First-principles data

Zn/Zr co-substituted GaN in the layered hexagonal phase, kept flat, with cation-site fractions of 8.33% and 8.33%, respectively (unstressed, disorder represented by a single Ga₄₀Zn₄Zr₄N₄₈ quasirandom cell) was studied in r2SCAN (remark: not checked against measurements), where its lattice parameter a equals 3.345 Å and its lattice parameter c equals 4.766 Å.
Within r2SCAN + transition-state theory with a kT/h prefactor, a regular Si-Si bond near the SiO₂/Si(001) interface (model 3) (1.6 Å into the Si from interface 1, total charge +1, reaction: Si-H-Si → Si-Si + H on a nearby anion) (remark: one path at one site in one model; the products have a lower arrangement; not checked against measurements) is found to have a decadic logarithm of the ZPVE-corrected rate constant of the reverse reaction in s⁻¹ at 125 °C of 6.0 and a decadic logarithm of the ZPVE-corrected rate constant of the reverse reaction in s⁻¹ at 400 °C of 9.1.
Within LAK on r2SCAN geometries, an O atom (bonded to 3 Ga; 2.86 Å from the defect) at interstitial H (charge -1; as H on metal; nearest metals Ga at 1.5 Å, Ga at 2.9 Å, Ga at 2.9 Å, Ga at 3.0 Å and Ga at 3.3 Å) in amorphous Ga2O3 (remark: such values missed their lab check; a learned potential made the glass; usually not the lowest form at this charge) is found to have a ¹⁷O quadrupolar coupling constant C_Q of 4.49 MHz.
Within r2SCAN, a missing carbon atom neighboring carbon-site oxygen in 4H-silicon carbide (space group P6₃mc, No. 186) (4H polytype, charge 0, on the C site with 4 Si at 1.89 Å and the C site with 4 Si at 1.88 to 1.90 Å, atom: C with 4 Si at 1.85 to 1.92 Å, 3.0 Å from the defect) (remark: the vacancy's electrons may be shared out unevenly) is found to have a ground-state Bader charge of C of -2.72 e and a change in C Bader charge relative to the perfect crystal of 0.01 e.
an isolated Ti atom on suspended defect-free single-layer h-BN, strained 4% biaxially in tension was studied in r2SCAN+rVV10 (remark: not checked against measurements; assumes that the spin changes freely), where its penetration barrier through the sheet from the landing site equals 3.21 eV.
The reaction Si-O + H2O → Si-OH + H-O of one molecule with one Si-O bond in organosilica glass (SiCOH) with Si:CH3 = 3:2 (model composition Si₂₇C₁₈O₄₅H₅₄) (at one 1.63 Å bond picked as typical, with the attacked Si bonded to 3 O and 1 C, and the leaving O to 2 Si at an angle of 145° to the bond, before the molecule comes) was studied in r2SCAN+rVV10 (remark: the glass is a bond-switching model), where its partial charge of the attacked silicon from Bader analysis equals 3.15 e and its AIM charge on the departing oxygen atom equals -1.64 e.
Within transition-state theory on optB88-vdW//r2SCAN+rVV10, the reaction [C2H3O2]* + AlMe3 → Me* + [C2H3O2]AlMe2 (AlMe3 = trimethylaluminium) at a full inhibitor layer of acetic acid (bound by AcOH + OH* → C2H3O2* + H2O; 3.4 per nm²), less one molecule per cell, on amorphous SiO₂ surface bearing 4.1 OH groups per nm² (cell footprint 1.45 nm², gas pressure set to 10 Pa) (remark: not checked against measurements; from a constrained structure, not a true saddle; one patch of a glass that a learned potential made; the slab has a lower form; with estimated vibrations) is found to have a lg(k/s⁻¹) for the reaction starting from the adsorbed state, 250 °C of 2.3.
The reaction Si-O + HF → Si-F + H-O of one molecule with one Si-O bond in amorphous SiO_x (x = 1.5) in a supercell of composition Si₄₄O₆₆ (one representative site, d(Si–O) = 1.64 Å, ∠Si–O–Si = 124°, attacked Si bound to 4 O, leaving O to 2 Si) was studied in r2SCAN on r2SCAN+rVV10 geometries (remark: the same calculation in r2SCAN+rVV10 missed its lab check on reaction energies; the glass is a bond-switching model), where its reaction energy relative to the gas-phase molecule and the pristine glass (negative = exothermic) equals 0.39 eV.
polar orthorhombic (Pca21) Hf0.5Zr0.5O2 with La on 6.25% of the cation sites and compensating vacancies on 1.56% of the O sites ((111) film at -3% biaxial strain, one quasi-random Hf15Zr15La2O63 cell) was studied in r2SCAN+rVV10 (remark: not checked against measurements), where its ε_r^S (static, mean) equals 24.3, its film k value (static, out-of-plane, fixed strain) equals 26.3, its mean optical dielectric constant equals 4.86, its static dielectric constant for E ∥ a (long axis), clamped cell equals 20.3, its static dielectric constant along b at fixed strain equals 23.7 and its clamped static relative permittivity along the polar axis c equals 28.8.
free-standing monolayer arsenene (buckled honeycomb) was studied in dielectric-dependent range-separated hybrid r2SCAN (remark: such values missed their lab check), where its VBM relative to the vacuum level equals -6.29 eV.
Within r2SCAN ΔSCF on r2SCAN+rVV10 geometries, a C atom (in C8H22MoN4; bonded to 3 H and N; one of 5 alike) of reacted Mo(NMe2)4 (split into C8H22MoN4 (on W) and 2 × H (on W)) on uncovered (110) face of tungsten (adsorption density 0.88 nm⁻²) (remark: not checked against measurements; other products may be lower) is found to have a core-level C 1s binding-energy shift (relative to C bonded to 3 H and N in gaseous Mo(NMe2)4, after adding the adsorbate-free surface's work function) of -0.51 eV, an initial-state part of the C 1s shift (relative to C bonded to 3 H and N in gaseous Mo(NMe2)4, after adding the adsorbate-free surface's work function) of 1.47 eV and a final-state (screening) part of the C 1s shift (relative to C bonded to 3 H and N in gaseous Mo(NMe2)4, after adding the adsorbate-free surface's work function) of -1.98 eV.
Ge on Al's site in α-Al2O3 (space group R-3c) (charge +1, no free-carrier scattering, 1e20 defects/cm³, averaged over directions) was studied in HSE06 (partly with r2SCAN force constants) + T-matrix and Boltzmann transport (remark: the same calculation in r2SCAN missed its lab check on dopants that give free carriers; the defect's scattering is probably a little low), where its suppression of the phonon thermal conductivity at 300 K equals 13 % and its Δ(1/κ) at 300 K equals 3.9 m K/kW.
the reaction SiCl3F* → SiCl3* + F* on Si-terminated tetragonal WSi2(112) was studied in harmonic transition-state theory on RPBE//rev-vdW-DF2 (remark: a lower path, on which other bonds change too, may exist; only an estimate, as no saddle converged), where its log10 of the backward rate constant in site⁻¹ s⁻¹ at 300 °C and unit coverages equals -8.3 and its log10 of the reactive uptake coefficient per gas-surface collision at T = 300 °C equals -16.0.
Within PBEsol, Ir_5 cluster on monolayer MoSe₂ (most stable structure located, not reacted with the substrate) (remark: the same calculation in r2SCAN+rVV10 missed its lab check) is found to have a formation energy per atom with respect to bulk metal of 3.08 eV and an E_b/n relative to isolated gas-phase atoms (positive = bound) of 5.30 eV.
The etch step *MoCl2 + *Cl → MoCl3(g) (the Mo is an adatom, and takes Cl from the terrace) on Mo(110) with a terrace Cl coverage of 0.9 nm⁻² (1.12 nm² supercell) was studied in RPBE//r2SCAN+rVV10 (remark: not checked against measurements; other bonds change too; the open-shell product is less sure), where its highest overall barrier between any state and a later state, with the desorption step counted equals 3.95 eV.
Within RPBE//rev-vdW-DF2, the reaction NiH(tmeda)Cl* + H* → Ni(tmeda)Cl* + H2* on Al/Ni-terminated NiAl(110) (tmeda: tetramethylethylenediamine) (remark: this method puts whole depositions too far uphill) is found to have a reaction energy relative to isolated adsorbed species, without coadsorbate interactions of 0.60 eV.